Computed values

- Mg$_{4}$TiN$_{4}$ (space group P$\bar{1}$): HSE theoretical energy gap 2.8 eV